Within r²SCAN+DMFT at 600 K with a fixed double counting, paramagnetic, with an assumed rate for phonons, Fe4Ni5 (I4/mmm) is found to have a DMFT resistivity at 600 K of 86 uOhm cm and a DMFT Seebeck coefficient at 600 K of 3 uV/K. Heusler Co2MnGa (Fm-3m, no. 225) was studied in r²SCAN+DMFT at 600 K with a fixed double counting, paramagnetic, with an assumed rate for phonons, where its DMFT resistivity at 600 K equals 182 uOhm cm and its DMFT Seebeck coefficient at 600 K equals 3.7 uV/K. Fe2Ni9Sb (P4/mmm, no. 123) was studied in r²SCAN+DMFT at 600 K with a fixed double counting, paramagnetic, with an assumed rate for phonons, where its DMFT resistivity at 600 K equals 110 uOhm cm and its DMFT Seebeck coefficient at 600 K equals 9.7 uV/K. Within r²SCAN+DMFT at 600 K with a fixed double counting, paramagnetic, with an assumed rate for phonons, FeZn7 (Fm-3m, no. 225) (remark: with mostly assumed scattering) is found to have a DMFT resistivity at 600 K of 62 uOhm cm. Within PBEsol+DMFT at 600 K, paramagnetic, with an assumed rate for phonons, Sr4Ag3Mn2O4S4 (Ibam, no. 72) is found to have a DMFT resistivity at 600 K of 2157 uOhm cm and a DMFT Seebeck coefficient at 600 K of -3.8 uV/K. Within r²SCAN+DMFT at 600 K with a fixed double counting, paramagnetic, with an assumed rate for phonons, Mn5Ga2Si (Cmcm, no. 63) (double counting: fixed, bands: r2scan, kelvin: 600) is found to have a DMFT resistivity at 600 K of 199 uOhm cm and a DMFT Seebeck coefficient at 600 K of -6.6 uV/K. Within r²SCAN+DMFT at 600 K with a fixed double counting, paramagnetic, with an assumed rate for phonons, ZrFeSi (Pnma, no. 62) is found to have a DMFT resistivity at 600 K of 140 uOhm cm. Fe2Co3Ge (P-3m1, no. 164) was studied in r²SCAN+DMFT at 600 K with a fixed double counting, paramagnetic, with an assumed rate for phonons, where its DMFT resistivity at 600 K equals 153 uOhm cm and its DMFT Seebeck coefficient at 600 K equals -25.5 uV/K. Within r²SCAN+DMFT at 600 K with a fixed double counting, paramagnetic, with an assumed rate for phonons, HfCoSi (Pnma, no. 62) (remark: with mostly assumed scattering) is found to have a DMFT resistivity at 600 K of 107 uOhm cm and a DMFT Seebeck coefficient at 600 K of 8.5 uV/K. Within r²SCAN+DMFT at 600 K with a fixed double counting, paramagnetic, with an assumed rate for phonons, MAB phase manganese aluminium boride (remark: with mostly assumed scattering) is found to have a DMFT resistivity at 600 K of 150 uOhm cm. CrPtAl (P63/mmc, no. 194) was studied in r²SCAN+DMFT at 600 K with a fixed double counting, paramagnetic, with an assumed rate for phonons, where its DMFT resistivity at 600 K equals 107 uOhm cm and its DMFT Seebeck coefficient at 600 K equals 2.3 uV/K. Within r²SCAN+DMFT at 600 K with a fixed double counting, paramagnetic, with an assumed rate for phonons, ThCo2Ge2 (I4/mmm, no. 139) (remark: with mostly assumed scattering) is found to have a DMFT resistivity at 600 K of 61 uOhm cm. GeVO2 (R-3m, no. 166) was studied in r²SCAN+DMFT at 600 K, paramagnetic, with an assumed rate for phonons (remark: with mostly assumed scattering), where its DMFT resistivity at 600 K equals 29 uOhm cm. Within r²SCAN+DMFT at 600 K with a fixed double counting, paramagnetic, with an assumed rate for phonons, FeCoB2 (P21/m) (double counting: fixed, bands: r2scan, kelvin: 600) (remark: with mostly assumed scattering) is found to have a DMFT resistivity at 600 K of 121 uOhm cm. MoMn3B4 (Pm) was studied in r²SCAN+DMFT at 600 K with a fixed double counting, paramagnetic, with an assumed rate for phonons, where its DMFT resistivity at 600 K equals 105 uOhm cm and its DMFT Seebeck coefficient at 600 K equals 4.9 uV/K. Fe5Ga2Si (I4/mmm, no. 139) was studied in r²SCAN+DMFT at 600 K with a fixed double counting, paramagnetic, with an assumed rate for phonons, where its DMFT resistivity at 600 K equals 110 uOhm cm. MnFeGa (Pnma) was studied in r²SCAN+DMFT at 600 K with a fixed double counting, paramagnetic, with an assumed rate for phonons, where its DMFT resistivity at 600 K equals 176 uOhm cm and its DMFT thermopower in the paramagnetic state at 600 K equals -2 uV/K. Nb2MnFe3 (P63/mmc, no. 194) was studied in r²SCAN+DMFT at 600 K with a fixed double counting, paramagnetic, with an assumed rate for phonons, where its DMFT resistivity at 600 K equals 75 uOhm cm. Within r²SCAN+DMFT at 600 K with a fixed double counting, paramagnetic, with an assumed rate for phonons, Co4Ga3Ge (Im-3m) (double counting: fixed, bands: r2scan, kelvin: 600) (remark: with mostly assumed scattering) is found to have a DMFT resistivity at 600 K of 47.3 uOhm cm. FeCo5Ga2 (P4/mmm, no. 123) (double counting: fixed, bands: r2scan, kelvin: 600) was studied in r²SCAN+DMFT at 600 K with a fixed double counting, paramagnetic, with an assumed rate for phonons, where its DMFT resistivity at 600 K equals 169 uOhm cm and its DMFT thermopower in the paramagnetic state at 600 K equals -12 uV/K. Fe7Co4Ga (P4/mmm, no. 123) (double counting: fixed, bands: r2scan, kelvin: 600) was studied in r²SCAN+DMFT at 600 K with a fixed double counting, paramagnetic, with an assumed rate for phonons, where its DMFT resistivity at 600 K equals 111 uOhm cm and its DMFT thermopower in the paramagnetic state at 600 K equals -6 uV/K. NbMnSi (P-62m) was studied in r²SCAN+DMFT at 600 K with a fixed double counting, paramagnetic, with an assumed rate for phonons, where its DMFT resistivity at 600 K equals 134 uOhm cm. Fe4RhSn (P4/mmm) was studied in r²SCAN+DMFT at 600 K with a fixed double counting, paramagnetic, with an assumed rate for phonons, where its DMFT resistivity at 600 K equals 128 uOhm cm. Co2CuGe2 (Pmma, no. 51) was studied in r²SCAN+DMFT at 600 K with a fixed double counting, paramagnetic, with an assumed rate for phonons (remark: with mostly assumed scattering), where its DMFT resistivity at 600 K equals 40.8 uOhm cm and its DMFT thermopower in the paramagnetic state at 600 K equals -23 uV/K. Within r²SCAN+DMFT at 600 K with a fixed double counting, paramagnetic, with an assumed rate for phonons, ErFe5Al7 (Imm2, no. 44) is found to have a DMFT resistivity at 600 K of 142 uOhm cm and a DMFT Seebeck coefficient at 600 K of -4.8 uV/K. Ti2TcCo (Fm-3m, no. 225) was studied in r²SCAN+DMFT at 600 K with a fixed double counting, paramagnetic, with an assumed rate for phonons (remark: with mostly assumed scattering), where its DMFT resistivity at 600 K equals 47 uOhm cm and its DMFT Seebeck coefficient at 600 K equals 26.5 uV/K. DyFe2Co2B (Cmm2, no. 35) was studied in r²SCAN+DMFT at 600 K with a fixed double counting, paramagnetic, with an assumed rate for phonons, where its DMFT resistivity at 600 K equals 136 uOhm cm and its DMFT thermopower in the paramagnetic state at 600 K equals -2 uV/K. CrMnSi2 (P21) was studied in r²SCAN+DMFT at 600 K with a fixed double counting, paramagnetic, with an assumed rate for phonons, where its DMFT resistivity at 600 K equals 124 uOhm cm. Within r²SCAN+DMFT at 600 K, paramagnetic, with an assumed rate for phonons, Ca4Ru6O19 (I23, no. 197) (double counting: following, bands: r2scan, kelvin: 600) is found to have a DMFT resistivity at 600 K of 447 uOhm cm. Fe4Pd5 (I4/mmm, no. 139) was studied in r²SCAN+DMFT at 600 K with a fixed double counting, paramagnetic, with an assumed rate for phonons, where its DMFT resistivity at 600 K equals 108 uOhm cm and its DMFT thermopower in the paramagnetic state at 600 K equals -10 uV/K. Within r²SCAN+DMFT at 600 K with a fixed double counting, paramagnetic, with an assumed rate for phonons, Fe4Ni15Ge (P4/mmm) is found to have a DMFT resistivity at 600 K of 106 uOhm cm. Mn3As (Cmcm, no. 63) was studied in r²SCAN+DMFT at 600 K with a fixed double counting, paramagnetic, with an assumed rate for phonons, where its DMFT resistivity at 600 K equals 215 uOhm cm and its DMFT Seebeck coefficient at 600 K equals -6.4 uV/K.